{"formula": "ordered MgTe0.75S0.25", "sg": "Pmn2_1", "case": "V_{Te}, Wyckoff site 2a, (x, y, z) = (0, 0.16, 0.61), atomic chemical potentials minimizing the defect formation energy", "xc": "r2SCAN+rVV10 with HSE06 band edges", "remark": "further charges may be stable", "formation energy with the Fermi level at midgap [eV]": 1.54}
{"formula": "Mg2ZnSeS2", "sg": "Cmc21", "case": "interstitial H, in the growth that favours it most", "xc": "r2SCAN with HSE06 band edges", "formation energy with the Fermi level at midgap [eV]": 1.94}